Computed values

- zinc-blende BeSe (space group F-43m, No. 216): HSE06+BSE refractive index at 589 nm with excitons 2.582
- Pb3Cl3IBr2 (space group R3, No. 146): HSE06+BSE refractive index at 589 nm with excitons 2.483
- zinc-blende BeS (space group F-43m, No. 216), ε_biax = +2% in the (110) plane: G0W0+BSE refractive index at 589 nm with excitons 2.454
- LiAgGa2S4 (space group I-4): HSE06+BSE refractive index at 589 nm with excitons 2.580